{"formula": "bare α-Al2O3(0001)", "case": "surface Al atom (bonded to 3 O, and to O of the adsorbate; 0.4 Å above the adsorbate-free surface's top heavy atom) beside reacted acetylacetone (enol) (split into C5H7O2 (on Al) and H (on O)), coverage 0.73 per nm²", "xc": "r2SCAN+rVV10", "remark": "other products may be lower", "internuclear distance of the aluminum-oxygen bond [angstrom]": 1.73, "bond length between surface Al and adsorbate O [angstrom]": 1.88}
{"formula": "α-cristobalite SiO2(101) slab with single (Q3) silanols at a coverage of 4.9 nm⁻²", "case": "Al atom (in CH4AlO; bonded to O and C, and to 2 O of the surface) of the adsorbed product of the step O-AlMe2* + H2O → O-AlMe(OH)* + CH4 (earlier: AlMe3 monomer binds at O-H and loses Me as CH4), coverage 0.61 per nm²", "xc": "r2SCAN+rVV10", "remark": "the product may have lower forms", "internuclear distance of the aluminum-oxygen bond [angstrom]": 1.74, "internuclear distance of the aluminum-carbon bond [angstrom]": 1.94, "length of the shortest bond from aluminum to surface oxygen [angstrom]": 1.73, "longest adsorbate–surface Al–O bond [angstrom]": 1.98, "height relative to the topmost heavy atom of the surface before adsorption [angstrom]": 0.9}
{"formula": "clean a-InGaZnO4 slab", "case": "Al atom (bonded to O and 2 C, and to O of the surface) of intact adsorbed AlMe2(OiPr), coverage 0.86 per nm²", "xc": "r2SCAN+rVV10", "remark": "one small patch, and a learned potential made the glass", "internuclear distance of the aluminum-oxygen bond [angstrom]": 1.86, "internuclear distance of the aluminum-carbon bond [angstrom]": 1.96, "Al–O bond length to the surface [angstrom]": 1.83, "height relative to the topmost heavy atom of the surface before adsorption [angstrom]": 1.1}
{"formula": "clean TiN(100) slab", "case": "Al atom (bonded to O and 2 C, and to N of the surface) of intact adsorbed AlMe2(OiPr), coverage 0.86 per nm²", "xc": "r2SCAN+rVV10", "internuclear distance of the aluminum-oxygen bond [angstrom]": 1.79, "shortest Al–C bond length [angstrom]": 1.98, "d_max(Al–C) [angstrom]": 1.99, "Al–N bond length to the surface [angstrom]": 1.92, "height relative to the topmost heavy atom of the surface before adsorption [angstrom]": 2.0}
{"formula": "bare Si(100), with buckled dimers (p(2×2))", "case": "Al atom (bonded to O and 2 C, and to Si of the surface) of intact adsorbed AlMe2(OiPr), coverage 0.85 per nm²", "xc": "r2SCAN+rVV10", "remark": "at best metastable, as a reacted form is lower", "internuclear distance of the aluminum-oxygen bond [angstrom]": 1.93, "internuclear distance of the aluminum-carbon bond [angstrom]": 1.96, "Al–Si bond length to the surface [angstrom]": 2.51, "height relative to the topmost heavy atom of the surface before adsorption [angstrom]": 2.2}